DFT results

According to PET-MAD-S 1.6 (machine-learned potential), Hf2Zr4S3 [P-1, triclinic] has a Voigt–Reuss–Hill shear modulus of 65.68 GPa, an aggregate Young's modulus Y (VRH) of 168.6 GPa, a highest Γ-point phonon frequency of the simulation cell of 379.2 1/cm, a mixing enthalpy with respect to P-3m1 Zr2S and P-3m1 Hf2S of 3.765 meV per atom, a Voigt-Reuss-Hill Poisson ratio ν_VRH of 0.284 and an aggregate compressional wave velocity V_P of 5.369 km/s.
According to PET-OMat-S (machine-learned potential), Ti6TaCo5 [Immm, orthorhombic] has a Voigt–Reuss–Hill shear modulus of 48.46 GPa, an aggregate Young's modulus Y (VRH) of 131.7 GPa, a Voigt-Reuss-Hill Poisson ratio ν_VRH of 0.359, an aggregate compressional wave velocity V_P of 5.377 km/s, a S-wave velocity of the polycrystalline material of 2.522 km/s and a Θ_D (elastic) of 351.9 K.
At the SevenNet-l3i5 (machine-learned potential) level, Cs2SiH2F4 [C2/m, monoclinic] shows a Voigt–Reuss–Hill shear modulus of 4.52 GPa, an aggregate Young's modulus Y (VRH) of 11.82 GPa, a Voigt-Reuss-Hill Poisson ratio ν_VRH of 0.308, an aggregate compressional wave velocity V_P of 2.134 km/s, a S-wave velocity of the polycrystalline material of 1.124 km/s and a Θ_D (elastic) of 139.8 K.
According to r²SCAN, La2Fe2CoPtB4 [C222, orthorhombic] has a Voigt–Reuss–Hill shear modulus of 81.48 GPa, an aggregate Young's modulus Y (VRH) of 204.7 GPa, a mixing enthalpy with respect to I-4m2 LaFeCoB2 and I-4m2 LaFePtB2 of -9.458 meV per atom, a Voigt-Reuss-Hill Poisson ratio ν_VRH of 0.256, an aggregate compressional wave velocity V_P of 5.541 km/s and a S-wave velocity of the polycrystalline material of 3.174 km/s.
According to PET-OMat-S (machine-learned potential), TiTaNb2C3 [R3m, rhombohedral] has a Voigt–Reuss–Hill shear modulus of 101.6 GPa, an aggregate Young's modulus Y (VRH) of 266.2 GPa, a C11 of 416.8 GPa, a C12 of 126.8 GPa, a C13 of 152.4 GPa and a C33 of 401.6 GPa.
According to SevenNet-0 (machine-learned potential), Zr2SiGeO8 [I-4m2, tetragonal] has a Voigt–Reuss–Hill shear modulus of 81.24 GPa, an aggregate Young's modulus Y (VRH) of 213.7 GPa, a C11 of 341.4 GPa, a C12 of 73.41 GPa, a C13 of 129.5 GPa and a C33 of 409.4 GPa.
According to MACE-MPA-0 (machine-learned potential), Zr2Ru2IrRh3 [Fmmm] has a Voigt–Reuss–Hill shear modulus of 99.11 GPa, an aggregate Young's modulus Y (VRH) of 258.3 GPa, a highest Γ-point phonon frequency of the simulation cell of 201.4 1/cm, a mixing enthalpy with respect to P4/mmm ZrRuIr2 and P4/mmm ZrRuRh2 of -1.268 meV per atom, a Voigt-Reuss-Hill Poisson ratio ν_VRH of 0.303 and an aggregate compressional wave velocity V_P of 5.475 km/s.
At the r²SCAN level, Ca2Sn2Se3S [I4/mmm, tetragonal] shows a Voigt–Reuss–Hill shear modulus of 30.75 GPa, an aggregate Young's modulus Y (VRH) of 77.67 GPa, a mixing enthalpy with respect to P4/mmm CaSnS2 and P4/mmm CaSnSe2 of 4.319 meV per atom, a Voigt-Reuss-Hill Poisson ratio ν_VRH of 0.263, an aggregate compressional wave velocity V_P of 4.531 km/s and a S-wave velocity of the polycrystalline material of 2.570 km/s.
At the MACE-MPA-0 (machine-learned potential) level, BaSr2FeSn2O9 [P-3m1] shows a Voigt–Reuss–Hill shear modulus of 64.97 GPa, an aggregate Young's modulus Y (VRH) of 165.9 GPa, a C11 of 214.7 GPa, a C12 of 88.17 GPa, a C13 of 75.65 GPa and a C33 of 207.6 GPa.
According to PET-OMAD-S (machine-learned potential), Ca4Cd2AsPSb2 [Cm, monoclinic] has a Voigt–Reuss–Hill shear modulus of 21.36 GPa, an aggregate Young's modulus Y (VRH) of 54.91 GPa, a highest Γ-point phonon frequency of the simulation cell of 254.3 1/cm, a mixing enthalpy with respect to Cmc21 Ca2CdAsSb and Cmc21 Ca2CdPSb of 1.126 meV per atom, a Voigt-Reuss-Hill Poisson ratio ν_VRH of 0.285 and an aggregate compressional wave velocity V_P of 3.919 km/s.
At the r²SCAN level, Cs2BaCd2S4 [C2/m, monoclinic] shows a Voigt–Reuss–Hill shear modulus of 12.99 GPa, an aggregate Young's modulus Y (VRH) of 32.75 GPa, a Voigt-Reuss-Hill Poisson ratio ν_VRH of 0.261, an aggregate compressional wave velocity V_P of 3.059 km/s, a S-wave velocity of the polycrystalline material of 1.740 km/s and a Θ_D (elastic) of 180.4 K.
At the r²SCAN level, CaPt3Ga2 [P6/mmm, hexagonal] shows a Voigt–Reuss–Hill shear modulus of 74.01 GPa, an aggregate Young's modulus Y (VRH) of 190.7 GPa, a C11 of 243.4 GPa, a C12 of 81.12 GPa, a C13 of 104.4 GPa and a C33 of 293.5 GPa.
At the PET-OMAD-S (machine-learned potential) level, AlIn4NAs3Sb [Cm] shows a Voigt–Reuss–Hill shear modulus of 25.03 GPa, an aggregate Young's modulus Y (VRH) of 65.84 GPa, a highest Γ-point phonon frequency of the simulation cell of 461.6 1/cm, a Voigt-Reuss-Hill Poisson ratio ν_VRH of 0.316, a hardness (Vickers, empirical estimate) of 3.779 GPa and an aggregate compressional wave velocity V_P of 4.035 km/s.
According to PET-MAD-S 1.6 (machine-learned potential), CdSnBi2 [I-42d, tetragonal] has a Voigt–Reuss–Hill shear modulus of 14.34 GPa, an aggregate Young's modulus Y (VRH) of 38.17 GPa, a C11 of 48.84 GPa, a C12 of 32.09 GPa, a C13 of 31.52 GPa and a C33 of 50.36 GPa.
According to PET-OMat-S (machine-learned potential), Nb2MoWPt2Al10 [Fmm2, orthorhombic] has a Voigt–Reuss–Hill shear modulus of 83.89 GPa, an aggregate Young's modulus Y (VRH) of 211.3 GPa, a highest Γ-point phonon frequency of the simulation cell of 418.2 1/cm, a mixing enthalpy with respect to Pmm2 NbMoPtAl5 and Pmm2 NbWPtAl5 of -0.482 meV per atom, a Voigt-Reuss-Hill Poisson ratio ν_VRH of 0.259 and an aggregate compressional wave velocity V_P of 5.872 km/s.
At the PET-OMat-S (machine-learned potential) level, Sc2IrNiPt2 [C2/m, monoclinic] shows a Voigt–Reuss–Hill shear modulus of 74.63 GPa, an aggregate Young's modulus Y (VRH) of 196.1 GPa, a highest Γ-point phonon frequency of the simulation cell of 306.6 1/cm, a Voigt-Reuss-Hill Poisson ratio ν_VRH of 0.314, an aggregate compressional wave velocity V_P of 4.722 km/s and a S-wave velocity of the polycrystalline material of 2.461 km/s.
At the EAM (force field) level, Pt8CuAg [P4/m, tetragonal] shows a Voigt–Reuss–Hill shear modulus of 70.08 GPa, an aggregate Young's modulus Y (VRH) of 193.6 GPa, a highest Γ-point phonon frequency of the simulation cell of 191.4 1/cm, a mixing enthalpy with respect to I4/m Pt4Cu and I4/m Pt4Ag of 1.087 meV per atom, a Voigt-Reuss-Hill Poisson ratio ν_VRH of 0.381 and an aggregate compressional wave velocity V_P of 4.301 km/s.
According to SG4, cubic TiS2 has a Voigt–Reuss–Hill shear modulus of 31.92 GPa, an aggregate Young's modulus Y (VRH) of 79.37 GPa, a C11 of 82.59 GPa, a C12 of 36.01 GPa, a C44 of 39.42 GPa and a Voigt-Reuss-Hill Poisson ratio ν_VRH of 0.243.
At the MACE-MPA-0+D3(BJ) (machine-learned potential) level, InGaAl2S4Se2 [Cm, monoclinic] shows a Voigt–Reuss–Hill shear modulus of 17.56 GPa, an aggregate Young's modulus Y (VRH) of 44.18 GPa, a highest Γ-point phonon frequency of the simulation cell of 466.1 1/cm, a mixing enthalpy with respect to Cmc21 InAlS2Se and Cmc21 GaAlS2Se of 5.513 meV per atom and a Voigt-Reuss-Hill Poisson ratio ν_VRH of 0.258.
According to PET-OMAD-S (machine-learned potential), ZrTi2Si2 [P4/mbm, tetragonal] has a Voigt–Reuss–Hill shear modulus of 94.51 GPa, an aggregate Young's modulus Y (VRH) of 228.8 GPa, a C11 of 291.0 GPa, a C12 of 57.42 GPa, a C13 of 75.62 GPa and a C33 of 197.4 GPa.
At the HSE06 level, La4Fe2AlGaC2 [I4/mmm, tetragonal] (remark: doubtful) shows a Voigt–Reuss–Hill shear modulus of 41.14 GPa, an aggregate Young's modulus Y (VRH) of 103.6 GPa, a highest Γ-point phonon frequency of the simulation cell of 663.2 1/cm and a Voigt-Reuss-Hill Poisson ratio ν_VRH of 0.260.
According to MACE-MPA-0 (machine-learned potential), Ti4CO3 [Pm-3m, cubic] has a Voigt–Reuss–Hill shear modulus of 109.1 GPa, an aggregate Young's modulus Y (VRH) of 284.4 GPa, a highest Γ-point phonon frequency of the simulation cell of 410.7 1/cm, a Voigt-Reuss-Hill Poisson ratio ν_VRH of 0.303, an aggregate compressional wave velocity V_P of 8.525 km/s and a S-wave velocity of the polycrystalline material of 4.532 km/s.
According to Stillinger-Weber (force field), Cd2HgS2Te [Imm2, orthorhombic] has a Voigt–Reuss–Hill shear modulus of 27.39 GPa, an aggregate Young's modulus Y (VRH) of 70.42 GPa, a Voigt-Reuss-Hill Poisson ratio ν_VRH of 0.285, an aggregate compressional wave velocity V_P of 3.835 km/s, a S-wave velocity of the polycrystalline material of 2.102 km/s and a Θ_D (elastic) of 231.0 K.
According to PET-OMat-S (machine-learned potential), Y3InS [Cmcm, orthorhombic] has a Voigt–Reuss–Hill shear modulus of 31.15 GPa, an aggregate Young's modulus Y (VRH) of 80.22 GPa, a Voigt-Reuss-Hill Poisson ratio ν_VRH of 0.288, an aggregate compressional wave velocity V_P of 4.492 km/s, a S-wave velocity of the polycrystalline material of 2.452 km/s and a Θ_D (elastic) of 273.0 K.
According to PET-MAD-S 1.6+D3(BJ) (machine-learned potential), Al2SeSCl2 [Pm, monoclinic] has a Voigt–Reuss–Hill shear modulus of 15.17 GPa, an aggregate Young's modulus Y (VRH) of 38.59 GPa, a mixing enthalpy with respect to P3m1 AlSCl and P3m1 AlSeCl of 4.363 meV per atom and a Voigt-Reuss-Hill Poisson ratio ν_VRH of 0.272.
According to PET-OMAD-S (machine-learned potential), BaMgAg [I4/mmm, tetragonal] has a Voigt–Reuss–Hill shear modulus of 12.79 GPa, an aggregate Young's modulus Y (VRH) of 32.40 GPa, a C11 of 47.24 GPa, a C12 of 10.00 GPa, a C13 of 16.06 GPa and a C33 of 31.51 GPa.
According to SevenNet-l3i5 (machine-learned potential), Ca2Rh2Fe2AsP3 [C2, monoclinic] has a Voigt–Reuss–Hill shear modulus of 51.90 GPa, an aggregate Young's modulus Y (VRH) of 136.8 GPa, a highest Γ-point phonon frequency of the simulation cell of 394.5 1/cm, a mixing enthalpy with respect to I-4m2 CaRhFeP2 and I-4m2 CaRhFeAs2 of -8.724 meV per atom, a Voigt-Reuss-Hill Poisson ratio ν_VRH of 0.318 and an aggregate compressional wave velocity V_P of 5.679 km/s.
At the PBEsol level, Hf3ZrMn4Rh4Ge4 [P-43m, cubic] shows a Voigt–Reuss–Hill shear modulus of 85.54 GPa, an aggregate Young's modulus Y (VRH) of 225.9 GPa, a highest Γ-point phonon frequency of the simulation cell of 259.8 1/cm, a mixing enthalpy with respect to F-43m ZrMnRhGe and F-43m HfMnRhGe of -0.370 meV per atom, a Voigt-Reuss-Hill Poisson ratio ν_VRH of 0.320 and an aggregate compressional wave velocity V_P of 5.351 km/s.
At the SevenNet-l3i5 (machine-learned potential) level, DyCuSb2 [P4/nmm, tetragonal] shows a Voigt–Reuss–Hill shear modulus of 23.73 GPa, an aggregate Young's modulus Y (VRH) of 64.12 GPa, a C11 of 110.5 GPa, a C12 of 59.30 GPa, a C13 of 56.86 GPa and a C33 of 85.01 GPa.
At the MACE-MPA-0 (machine-learned potential) level, Cu3AgCd2Ge2S2Te6 [P1, triclinic] shows a Voigt–Reuss–Hill shear modulus of 14.84 GPa, an aggregate Young's modulus Y (VRH) of 39.91 GPa, a highest Γ-point phonon frequency of the simulation cell of 283.7 1/cm, a mixing enthalpy with respect to Cm Cu2CdGeSTe3 and Cm Ag2CdGeSTe3 of 2.621 meV per atom, a Voigt-Reuss-Hill Poisson ratio ν_VRH of 0.344 and an aggregate compressional wave velocity V_P of 3.361 km/s.
According to HSE06+D3(BJ), TaWS2Te2 [P-6m2] has a Voigt–Reuss–Hill shear modulus of 36.79 GPa, an aggregate Young's modulus Y (VRH) of 92.39 GPa, a C11 of 149.3 GPa, a C12 of 72.83 GPa, a C13 of 16.85 GPa and a C33 of 92.93 GPa.
At the PET-OMAD-S (machine-learned potential) level, BaSrPt2Ga2 [P-3m1, trigonal] shows a Voigt–Reuss–Hill shear modulus of 16.26 GPa, an aggregate Young's modulus Y (VRH) of 44.70 GPa, a C11 of 107.3 GPa, a C12 of 79.65 GPa, a C13 of 41.61 GPa and a C33 of 54.89 GPa.